DFT results

AuAl8 (I4/mmm) / LDA (VWN) / density of states within about 0.2 eV of the Fermi level 0.338 states/eV per atom
Ir3Cu2 (R-3m), (0001) surface, 10.7 Å film / DFT (r2SCAN) / density of states within about 0.2 eV of the Fermi level 1.534 states/eV per atom
Y2IrNiAl (Imm2) / DFT (PBEsol) / density of states within about 0.2 eV of the Fermi level 0.757 states/eV per atom
Ru2NiAl3 (P4/mmm), (101) facet, 8.4 Å film / hybrid DFT (HSE06) / density of states within about 0.2 eV of the Fermi level 0.336 states/eV per atom
Fe2Al (I4/mmm), (100) facet, 4.3 Å film / hybrid DFT (HSE06) / density of states within about 0.2 eV of the Fermi level 0.304 states/eV per atom / spin polarisation near the Fermi level 27.68 % / largest spin moment on one atom 3.094 μB
L12 CoPt3, (111) facet, 11.1 Å film / SCAN+rVV10 / density of states within about 0.2 eV of the Fermi level 0.760 states/eV per atom / spin polarisation near the Fermi level -2.53 % / largest spin moment on one atom 2.319 μB
Au2In3, (0001) slab, about 13 Å thick / DFT-LDA / density of states within about 0.2 eV of the Fermi level 0.391 states/eV per atom
Zr2NiP2 (P63/mmc), (10-10) facet, 9.7 Å film / DFT (PBEsol) / density of states within about 0.2 eV of the Fermi level 0.407 states/eV per atom
Ag5Cu, (010) slab, about 8 Å thick ({11-20} on the underlying hexagonal axes), with Au for the outermost Ag / hybrid DFT (HSE06) / density of states within about 0.2 eV of the Fermi level 0.226 states/eV per atom
MgMnP (P4/nmm), (100) facet, 3.7 Å film / r²SCAN+SOC / density of states within about 0.2 eV of the Fermi level 0.163 states/eV per atom / largest spin moment on one atom 4.006 μB / largest orbital moment on one atom, in size 0.008 μB
Y3Rh2Sn (P4/mmm), (101) facet, 9.7 Å film / HISS / density of states within about 0.2 eV of the Fermi level 0.326 states/eV per atom
Pd5Se (C2/m), (010) surface, 4.3 Å film / DFT-LDA / density of states within about 0.2 eV of the Fermi level 0.964 states/eV per atom
Fe5Al4Si (P4/mmm), (110) facet, 4.0 Å film / hybrid DFT (HSE06) (remark: doubtful) / density of states within about 0.2 eV of the Fermi level 0.177 states/eV per atom
CaMg2Cu4, (100) film, about 13 Å thick (on the ordered crystal's own axes), with Co for the outermost Cu / hybrid DFT (HSE06) / density of states within about 0.2 eV of the Fermi level 0.382 states/eV per atom / spin polarisation near the Fermi level -5.64 % / largest spin moment on one atom 1.965 μB
Hf3Pd2NiGaAl2 (Amm2), (010) facet, 6.1 Å film / mBEEF / density of states within about 0.2 eV of the Fermi level 0.829 states/eV per atom
BaAg2Al, (11-20) film, about 11 Å thick (on the ordered crystal's own axes), with Li for the outermost Ag / BLYP / density of states within about 0.2 eV of the Fermi level 0.754 states/eV per atom
TaAu5 (P4/mmm), (110) facet, 6.2 Å film / hybrid DFT (HSE06) / density of states within about 0.2 eV of the Fermi level 0.438 states/eV per atom
ScTe2 (Immm), (100) facet, 11.7 Å film / BEEF-vdW (remark: doubtful) / density of states within about 0.2 eV of the Fermi level 0.430 states/eV per atom
Mg5ZnGa6 (Immm), (001) surface, 19.0 Å film / DFT-LDA / density of states within about 0.2 eV of the Fermi level 0.382 states/eV per atom
Sr2PtIn6 (P-3m1), (10-10) facet, 11.2 Å film / r²SCAN+SOC (remark: doubtful) / density of states within about 0.2 eV of the Fermi level 0.413 states/eV per atom
MgCo5Ga4 (P4/mmm) / DFT (PBEsol) / density of states within about 0.2 eV of the Fermi level 0.401 states/eV per atom / shear modulus (Hill average) 92.73 GPa / Young's modulus (Hill average) 235.4 GPa / elastic constant C11 257.1 GPa / elastic constant C12 137.1 GPa / elastic constant C13 122.7 GPa
Co3Si (Cmcm), (001) facet, 10.9 Å film / DFT (PBEsol) / density of states within about 0.2 eV of the Fermi level 0.947 states/eV per atom / largest spin moment on one atom 1.748 μB
AuSn2Bi (R3m), (11-20) surface, 4.3 Å film / WC (remark: doubtful) / density of states within about 0.2 eV of the Fermi level 0.658 states/eV per atom
Sc5SnTe5 (C2/m), (100) facet, 6.1 Å film / DFT (PBEsol) / density of states within about 0.2 eV of the Fermi level 0.625 states/eV per atom
IrPtSi (F-43m), (110) facet, 8.0 Å film / r²SCAN+D3(BJ)-ATM / density of states within about 0.2 eV of the Fermi level 0.483 states/eV per atom
VMoRu (P4/nmm), (101) facet, 11.5 Å film / DFT (PBEsol) / density of states within about 0.2 eV of the Fermi level 0.873 states/eV per atom
V4Co5 (I4/mmm) / DFT (r2SCAN) / density of states within about 0.2 eV of the Fermi level 1.097 states/eV per atom
YZr5In6 (Immm), (001) facet, 20.0 Å film / r²SCAN+D3(BJ)-ATM / density of states within about 0.2 eV of the Fermi level 0.770 states/eV per atom
Hf5SnSb2 (I4/mcm), (101) facet, 7.5 Å film / hybrid DFT (HSE06) / density of states within about 0.2 eV of the Fermi level 0.685 states/eV per atom
Mn2ZrGe2 (I4/mmm), (100) surface, 7.5 Å film / DFT (r2SCAN) / density of states within about 0.2 eV of the Fermi level 0.533 states/eV per atom / spin polarisation near the Fermi level -16.87 % / largest spin moment on one atom 4.098 μB
Hf4CuZn (P4/mcc), (101) facet, 7.9 Å film / DFT (r2SCAN) / density of states within about 0.2 eV of the Fermi level 0.999 states/eV per atom
HfZr2Ga2 (P4/mbm) / r²SCAN+rVV10 / density of states within about 0.2 eV of the Fermi level 1.069 states/eV per atom